At the DFT-r2SCAN level, the (10-1) surface plane of CsGa4O(OH)3F8 (Cm) shows a surface energy σ of 0.5 J/m^2.